DFT results

Y3AlN4 in Pm
functional: HSE03
calculated E_gap: 2.62 eV